Within DFT (r2SCAN), Ba3Ir4Zn2 in C2/m is found to have a G-modulus of 24.9 GPa, an elastic modulus (E) of 67.7 GPa, a ν of 0.36, a D_calc of 9.96 g/cm^3, a B of 76.8 GPa and a Ranganathan–Ostoja-Starzewski anisotropy index of 2.5.

Within r2SCAN+U, Mg2TaMoO6 in P2_1/m is found to have a G-modulus of 86.7 GPa, an elastic modulus (E) of 225 GPa, a ν of 0.30, a D_calc of 6.42 g/cm^3, a B of 183 GPa and a Ranganathan–Ostoja-Starzewski anisotropy index of 0.40.

Within DFT (r2SCAN), Na5Er4Si4O16F in I-4 is found to have a G-modulus of 58.4 GPa, an elastic modulus (E) of 151 GPa, a ν of 0.30, a D_calc of 5.53 g/cm^3, a B of 123 GPa and a Ranganathan–Ostoja-Starzewski anisotropy index of 0.14.

Dy2Rh3Si5 in C2/c was studied in DFT (r2SCAN), where its G-modulus equals 74.3 GPa, its elastic modulus (E) equals 193 GPa, its ν equals 0.30, its D_calc equals 7.94 g/cm^3, its B equals 159 GPa and its Ranganathan–Ostoja-Starzewski anisotropy index equals 0.25.

ScMgZr2N in P4/mmm was studied in DFT (r2SCAN), where its G-modulus equals 82.9 GPa, its elastic modulus (E) equals 202 GPa, its ν equals 0.22, its D_calc equals 4.82 g/cm^3, its B equals 120 GPa and its Ranganathan–Ostoja-Starzewski anisotropy index equals 0.04.

Within r2SCAN+rVV10, Ag2SiSe3 in Cc is found to have a G-modulus of 17.5 GPa, an elastic modulus (E) of 45.9 GPa, a ν of 0.31, a D_calc of 5.77 g/cm^3, a B of 36.3 GPa and a Ranganathan–Ostoja-Starzewski anisotropy index of 1.6.

Within DFT (r2SCAN), CaIr2In7 in I4/mmm is found to have a G-modulus of 31.3 GPa, an elastic modulus (E) of 82.7 GPa, a ν of 0.32, a D_calc of 8.95 g/cm^3, a B of 77.0 GPa and a Ranganathan–Ostoja-Starzewski anisotropy index of 0.23.

NiFe2Se4 in C2/m was studied in DFT (r2SCAN), where its G-modulus equals 29.2 GPa, its elastic modulus (E) equals 73.8 GPa, its ν equals 0.26, its D_calc equals 6.32 g/cm^3, its B equals 49.2 GPa and its Ranganathan–Ostoja-Starzewski anisotropy index equals 0.50.

Within DFT (r2SCAN), TiRh4Zn2Ga in P4/mmm is found to have a G-modulus of 94.0 GPa, an elastic modulus (E) of 245 GPa, a ν of 0.31, a D_calc of 10.1 g/cm^3, a B of 211 GPa and a Ranganathan–Ostoja-Starzewski anisotropy index of 0.12.

Measurements on Ge2S3 (amorphous) find a shear modulus of 10.46 GPa (glass, listed for glass transition range) and a Poisson's ratio of 0.244 (glass). Within r2SCAN+rVV10, Ge2S3 in Pnma is found to have a G-modulus of 18.4 GPa, an elastic modulus (E) of 45.7 GPa, a ν of 0.24, a D_calc of 3.87 g/cm^3, a B of 24.6 GPa and a Ranganathan–Ostoja-Starzewski anisotropy index of 2.3.

Rh4InAs3 in Imm2 was studied in DFT (r2SCAN), where its G-modulus equals 65.1 GPa, its elastic modulus (E) equals 173 GPa, its ν equals 0.33, its D_calc equals 9.50 g/cm^3, its B equals 170 GPa and its Ranganathan–Ostoja-Starzewski anisotropy index equals 0.28.

When AgAlS2 (chalcopyrite, I-42d) is measured, the density is 3.94 g/cm³. Within DFT (r2SCAN), silver aluminium sulfide in Pna2_1 is found to have a G-modulus of 21.0 GPa, an elastic modulus (E) of 57.2 GPa, a ν of 0.36, a D_calc of 3.88 g/cm^3, a B of 68.8 GPa and a Ranganathan–Ostoja-Starzewski anisotropy index of 0.21.

Within DFT (r2SCAN), Sr2MnRh2 in Immm is found to have a G-modulus of 26.6 GPa, an elastic modulus (E) of 69.8 GPa, a ν of 0.31, a D_calc of 6.26 g/cm^3, a B of 62.1 GPa and a Ranganathan–Ostoja-Starzewski anisotropy index of 0.32.

Within DFT (r2SCAN), LaMg6Ge2 in P4/mmm is found to have a G-modulus of 35.8 GPa, an elastic modulus (E) of 87.4 GPa, a ν of 0.22, a D_calc of 3.54 g/cm^3, a B of 52.2 GPa and a Ranganathan–Ostoja-Starzewski anisotropy index of 0.11.

Within DFT (r2SCAN), Pd5In in Cmmm is found to have a G-modulus of 47.6 GPa, an elastic modulus (E) of 131 GPa, a ν of 0.37, a D_calc of 11.5 g/cm^3, a B of 169 GPa and a Ranganathan–Ostoja-Starzewski anisotropy index of 1.7.

V2B3 in Cmcm was studied in DFT (r2SCAN), where its G-modulus equals 253 GPa, its elastic modulus (E) equals 590 GPa, its ν equals 0.17, its D_calc equals 5.42 g/cm^3, its B equals 292 GPa and its Ranganathan–Ostoja-Starzewski anisotropy index equals 0.08.

Within DFT (r2SCAN), TmCoC in P4_2/mmc is found to have a G-modulus of 70.9 GPa, an elastic modulus (E) of 183 GPa, a ν of 0.29, a D_calc of 9.13 g/cm^3, a B of 142 GPa and a Ranganathan–Ostoja-Starzewski anisotropy index of 1.4.

Within DFT (r2SCAN), L21 Fe2NbAl is found to have a G-modulus of 148 GPa, an elastic modulus (E) of 365 GPa, a ν of 0.23, a D_calc of 7.58 g/cm^3, a B of 227 GPa and a Ranganathan–Ostoja-Starzewski anisotropy index of 0.00.

CaNbO3 in P-1 was studied in DFT (r2SCAN), where its G-modulus equals 60.5 GPa, its elastic modulus (E) equals 159 GPa, its ν equals 0.31, its D_calc equals 4.61 g/cm^3, its B equals 136 GPa and its Ranganathan–Ostoja-Starzewski anisotropy index equals 0.49.

Cu4ZrSe4 in I-42m was studied in DFT (r2SCAN), where its G-modulus equals 31.2 GPa, its elastic modulus (E) equals 81.0 GPa, its ν equals 0.30, its D_calc equals 5.86 g/cm^3, its B equals 66.6 GPa and its Ranganathan–Ostoja-Starzewski anisotropy index equals 0.15.

Ca2LaRuO6 in P21/c was studied in DFT (r2SCAN), where its G-modulus equals 54.6 GPa, its elastic modulus (E) equals 144 GPa, its ν equals 0.32, its D_calc equals 5.08 g/cm^3, its B equals 132 GPa and its Ranganathan–Ostoja-Starzewski anisotropy index equals 0.47.

Within r2SCAN+rVV10, La4SiTeSe2 in P2/m is found to have a G-modulus of 36.0 GPa, an elastic modulus (E) of 91.3 GPa, a ν of 0.27, a D_calc of 5.97 g/cm^3, a B of 66.0 GPa and a Ranganathan–Ostoja-Starzewski anisotropy index of 1.8.

Within DFT (r2SCAN), CuAlSeS in I2_12_12_1 is found to have a G-modulus of 34.5 GPa, an elastic modulus (E) of 90.5 GPa, a ν of 0.31, a D_calc of 4.20 g/cm^3, a B of 79.6 GPa and a Ranganathan–Ostoja-Starzewski anisotropy index of 0.78.

Within DFT (r2SCAN), Ba2GaO3F in P4/nmm is found to have a G-modulus of 44.1 GPa, an elastic modulus (E) of 115 GPa, a ν of 0.30, a D_calc of 6.23 g/cm^3, a B of 93.4 GPa and a Ranganathan–Ostoja-Starzewski anisotropy index of 0.93.